Simulation summary

With HISS, we obtain for Co substituting for Cu in YCuSnS3 (Ama2) (1 in 6) a calculated widest gap near the Fermi level of 2.115 eV, a calculated gap between filled and empty levels of 2.115 eV, a net spin moment of the cell of 2 μB and a largest spin moment on one atom of 1.852 μB.
With r²SCAN, we obtain for Al5P3Sb2 (Imm2) a lattice constant a of 4.063 Å, a lattice constant b of 20.31 Å and a lattice constant c of 5.753 Å.
Calculations on In_Ge (site 7 of 9) in Sn2Ge9Si (P3m1) (on 1 of 36 sublattice sites) with r²SCAN+rVV10 (remark: doubtful) yield a substitution energy of 0.44 eV.
With SevenNet-0 (machine-learned potential), we obtain for a neutral Sb vacancy (site 4 of 6) in In7AsSb6 (R3m) (42-atom cell, from the pure elements) a defect formation energy of 1.42 eV.
Calculations on Ca3Ag2F8 (P2/m) with HSE06 yield an energy of formation of -3.09 eV/atom.
With HISS, we obtain for Ge_S^× (site 3 of 3) in a sheet of InGeS3 (30-atom supercell) (remark: doubtful) an electron affinity of 4.38 eV.
Calculations on the (110) surface of Ta2CN (Cmc21) (4.1 Å film) with r²SCAN+rVV10 yield a surface energy of 3.13 J/m2.
With OFR2, we obtain for the (110) surface plane of TiWCr2N2 (P4mm) (thickness t = 8.3 Å) a work function of 3.85 eV.